Calculations on Mg₄Nb₂O₉ [P2₁/c] with HSE06 yield a magnetic moment of 0.00 μB/atom. Calculations on BaSm₂CoO₅ [Imm2] with r²SCAN+U (remark: 4f moments left out) yield a magnetic moment of 0.00 μB/atom. With r²SCAN, we obtain for Ca₂Ni₇P₄ [Pmn2₁] a magnetic moment of 0.00 μB/atom. With r²SCAN, we obtain for LaFeSi₂ [Cmcm] a magnetic moment of 0.00 μB/atom. With r²SCAN+rVV10, we obtain for PbSc₂Te₄ [C2/m] a magnetic moment of 0.00 μB/atom. With HSE06, we obtain for SnO(SO₄) [C2/c] a magnetic moment of 0.00 μB/atom. With r²SCAN, we obtain for Li₆Ir₂Zn [P3̄m1] a magnetic moment of 0.00 μB/atom. Calculations on HfZr₄N₅ [R3̄m] with r²SCAN yield a magnetic moment of 0.00 μB/atom.